DFT results

Ti4V2C3N3 (P3m1, #156) / hybrid DFT (HSE06) / computed band gap: 0.00 eV
In5BP3Sb3 (P3m1, #156) / M06-SX / computed band gap: 0.00 eV
In2SSe2 (R3m, #160), in the unit cell of Sb2SSe2 / GW (G0W0 from r²SCAN) / computed band gap: 1.06 eV
Mg2SnSiN4 (I-4), -3% biaxial strain in the (001) plane / hybrid DFT (HSE06) / computed band gap: 3.62 eV
GaRhZr (P-6m2, #187) / hybrid DFT (HSE06) / computed band gap: 0.00 eV
AlYO2S (P4mm, #99), under biaxial strain of -1.2% in the (001) plane / PBE0 / computed band gap: 5.45 eV
NaICl2 (P6_3/mmc, #194) / GW (G0W0 from r²SCAN) / computed band gap: 4.37 eV
ZnHgMg2S4 (R3m, #160), R3m chemical order, 10% hetero-pairs / hybrid DFT (HSE06) / computed band gap: 1.61 eV
SiO2 (I4_1/amd, #141) / DFT (LDA) / computed band gap: 6.38 eV [observed: SiO2 (phase not stated): band gap 9.0 eV (300 K)]
ZnCa (Pnma, #62) / DFT (r2SCAN) / computed band gap: 0.00 eV
Ti4CrC2N3 (R3m) / PBEsol+DMFT / computed band gap: 0.00 eV
Ga5AuCo4 (P4/mmm, #123) / MS-PBEl / computed band gap: 0.00 eV
ZrHgCu2S2Te2 (C2, #5) / DFT-PBEsol / computed band gap: 0.27 eV
Mg2PbS3 (P3m1, #156) / r²SCAN+rVV10 / computed band gap: 1.65 eV
Ba3ZrTi2O9 (Pmm2) / hybrid DFT (HSE06) / computed band gap: 3.58 eV
PbTa5 (Cmmm, #65) / TM / computed band gap: 0.00 eV
ZrSiTe4 (Cmc2_1, #36), under 1.5 GPa pressure / hybrid DFT (HSE06) / computed band gap: 0.72 eV
AlAu2 (P6_3/mmc, #194) / hybrid DFT (HSE06) / computed band gap: 0.00 eV [observed: AlAu2 (phase not stated): band gap 0 eV (metallic, no gap)]
tetragonal SnCsBr3, under biaxial strain of -1.5% in the (001) plane / DFT-PBEsol / computed band gap: 0.35 eV
LuZnSbO (P4/nmm) / hybrid DFT (HSE06) / computed band gap: 0.64 eV
MnSe5F (P1, #1) / hybrid DFT (HSE06) / computed band gap: 0.00 eV
SnMg5Se4Te2 (P3m1) / LC-ωPBE / computed band gap: 5.48 eV
GaBN2 (P-4m2, #115), -1% [110] uniaxial strain / B1WC / computed band gap: 4.20 eV
ZnLiPtPd (I4/mmm, #139), in the unit cell of PdPtAuZn / hybrid DFT (HSE06) / computed band gap: 0.00 eV